DFT results

ScMn5Sn2C2 (No. 139), -1.5% biaxial strain in the (110) plane
functional: PBE
volume: 14.1 Å³/atom

Sr2SnNbO6 (No. 25)
functional: PBEsol
density of states within about 0.2 eV of the Fermi energy: 0.271 states/eV per atom

HfSiO4 (No. 14)
functional: r²SCAN
ρ: 7.564 g/cm³
mean nearest-neighbor separation: 1.823 Å
length of lattice vector a: 5.296 Å
lattice parameter b: 4.544 Å
c lattice constant: 5.282 Å
conventional unit cell angle β: 110.8 degrees
observed: HfSiO4 (hafnon, zircon type, I41/amd): density = 6.976 g/cm³ (from X-ray cell)

TlInV2O6 (R-3), R-3 order with 0% unlike pairs
functional: PBEsol
ρ: 3.643 g/cm³
mean nearest-neighbor separation: 1.772 Å
c lattice constant: 47.66 Å

Nb (Im-3m), +1.5% biaxial strain in the (001) plane
functional: PBE
density of states within about 0.2 eV of the Fermi energy: 1.560 states/eV per atom
average v_F: 5.357 10⁵ m/s
ΔE vs. the undeformed cell: 5.514 meV/atom
direction-averaged in-plane stress σ_ip (positive for tension): 2.930 GPa

CsY2CAs (No. 99)
functional: PBE
length of lattice vector a: 4.796 Å
c lattice constant: 7.624 Å
ρ: 3.765 g/cm³
mean nearest-neighbor separation: 2.741 Å
distance from cesium to the closest atom in its first coordination shell: 3.432 Å
largest Cs–ligand distance in the first coordination shell: 3.432 Å

Ni4PtGe3 (No. 6)
functional: PBE
remark: doubtful: it includes the strain energy of another functional's geometry
ΔE_f: -0.20 eV/atom

NbWS3Se (No. 156), +1% biaxial strain in the (0001) plane
functional: PBE+D3(BJ)
density of states within about 0.2 eV of the Fermi energy: 0.457 states/eV per atom
ΔE vs. the undeformed cell: 2.541 meV/atom
direction-averaged in-plane stress σ_ip (positive for tension): 2.446 GPa